DFT results

trigonal SSe$_3$SnTa [P3m1] (strained +1.5% in shear between [11$\bar{2}$0] and [1$\bar{1}$00]) was studied in r2SCAN+D3(BJ), where its average DOS within approximately ±0.2 eV of the Fermi level equals 0.362 states/eV per atom, its energy difference ΔE with respect to the unstrained lattice equals 0.831 meV atom⁻¹ and its shear stress τ equals 0.751 GPa. Ta3MoN2 [P3m1] was studied in r2SCAN, where its average DOS within approximately ±0.2 eV of the Fermi level equals 0.491 states/eV per atom, its Drude plasma energy ħω_p averaged over directions equals 4.957 eV, its Drude ħω_p (ab-plane component) equals 5.159 eV, its ω$_p$ ∥ c equals 4.528 eV, its ⟨ρλ⟩ (orientational average) equals 10.83 10⁻¹⁶ Ω m² and its in-plane ρ$_0$ × λ (⊥ c) equals 9.977 10⁻¹⁶ Ω m².